Task: estimate the r²SCAN result for the Si_C defect near the polar-face SiO₂/4H-SiC interface (site bound to 4 Si in 4H-SiC, 3.8 Å from interface 1, where its (0001) silicon face meets SiO₂) (remark: one site in one model; shallow levels aren't counted).
Answer: lowest-formation-energy charge state with the Fermi level at the valence band edge of 4H-SiC 1 e and q at E_F = E_CBM (4H-SiC) 0.00 e